DFT results

We ran HSE06 ΔSCF on r²SCAN geometries on an In atom (neighbours O at 2.04, 2.08, 2.32, 2.38 and 2.52 Å; H at 1.87 Å; nearest metal In at 3.09 Å; 1.87 Å from the defect) at interstitial H (charge -1; as H on metal; nearest metals In at 1.9 Å, In at 1.9 Å, In at 2.3 Å, In at 3.0 Å and Zn at 3.6 Å) in amorphous In-Zn-O with In:Zn = 5:1 (remark: not checked against measurements; a learned potential made the glass; usually not the lowest form at this charge; without the cell's charged background, about 0.2 eV higher per unit of positive charge) and found that its In 3d core-level binding energy shift relative to the In average in the defect-free film is -0.32 eV.